Calculated properties

r2SCAN on r2SCAN+rVV10 geometries run on amorphous organosilicate dielectric (SiCOH) containing one -CH3 group per silicon atom (simulated as Si22C22O33H66), reaction Si-O + H2S → Si-SH + H-O of one molecule with one Si-O bond, for a single site chosen for its low-energy product, bond length 1.65 Å, the Si under attack bound to 3 O and 1 C and the departing O to 2 Si at 128° to that bond (remark: barely checked against measurements; the glass is a bond-switching model; probably about 0.2 eV too low, to judge by coupled cluster on molecules) finished: transition-state energy (relative to the free gas and the empty glass) = 2.00 eV, activation barrier (from the molecule's lowest state beside the bond) = 1.94 eV
HSE run on hexagonal gallium mononitride, Mn–N complex (Mn(Ga)–N(i)), charge -1, spin 2, about Cs symmetry, nucleus: N with 1 N at 1.41 Å, 2 Ga at 1.85 to 2.02 Å and 1 Mn at 1.92 Å, part of the defect, 1.92 Å from the atom with the most spin, mean of 2 alike finished: net p spin on the atom (in its PAW sphere) = -0.102 electrons
r2SCAN on r2SCAN+rVV10 geometries run on adsorbate-free Y2O3(111) in the bixbyite structure, reacted EtOH (split into C2H5O (on Y) and H (on O)), surface concentration Γ = 0.52 nm⁻² (remark: other products may be lower) finished: shift of the vacuum level by the adsorbate (relative to the adsorbate-free surface) = -0.30 eV
r²SCAN run on AlSb (F-43m), C on Al's site, charge -1 finished: distance from C to Sb (the 4 nearest Sb) = 2.39 Å, stretching force constant between C and Sb (the 4 nearest Sb) = 3.4 eV/Å²
ωB97M-V//ωB97X-D3(BJ) run on gas-phase dissociation VCl3(NHtBu)⁺ → VCl3 + NHtBu⁺ (rearranged) (remark: not checked against measurements; the double hybrid and the other functionals disagree; the ion is at best metastable) finished: dissociation energy at 0 K = -0.92 eV
RPBE run on MoSi2 (I4/mmm), Mo on Si's site paired with one Si vacancy (remark: the same calculation in r2SCAN missed its lab check on diffusion in compounds; uses lower magnetic states in which it wasn't relaxed) finished: migration barrier (in the basal plane) = 1.18 eV
HSE run on an adatom of Pd on free-standing monolayer 1T-ZrS2 (remark: depends on the cell's size; the defect holds the carrier little better than the perfect sheet does; such values missed their lab check) finished: transition level above valence band (+2/+1) = -0.09 eV, transition level below conduction band (+2/+1) = 2.14 eV, transition level relative to the vacuum level (+2/+1) = -7.20 eV
r2SCAN+rVV10 run on Ti(OiPr)4 adsorbed on Ge(100)-(2×1), with one OH and one H on each dimer, and every OH on the same side of the row, coverage 0.39 per nm², reacted: TiC12H29O5 (with OH from the surface, on Ge) (remark: not checked against measurements; other products may be lower) finished: reactive adsorption energy from the gas (negative if exothermic) = -1.29 eV